{"compound": "a-InGaZnO4 (low density, 5.53 g/cc)", "system": "Ga atom (bonded to 4 O; 3.71 Å from the defect) at interstitial H (charge +1; as a hydroxyl; nearest metals Zn at 2.6 Å, In at 2.7 Å, In at 2.8 Å, Ga at 3.2 Å and Ga at 3.2 Å)", "method": "r2SCAN meta-GGA", "remark": "not checked against measurements; a learned potential made the glass; includes a lasting rearrangement of the glass; without the cell's charged background, about 0.2 eV higher per unit of positive charge; with the core hole its sign may differ", "initial-state Ga 1s binding-energy shift (relative to its element's mean in the defect-free film) [eV]": 0.50, "initial-state Ga 1s binding-energy shift (relative to the same atom without the defect) [eV]": -0.02}